Compound	System	Theory	Cell length a [Å]	⟨d_NN⟩ [Å]	Separation of the outermost nuclei along the surface normal [Å]	Interlayer separation d (center to center) [Å]
BiInSeTe2	free-standing 2D crystal, 180°-twisted bilayer, Te-on-Se stacking	PBE+D3(BJ)	4.221	2.959	16.84	9.906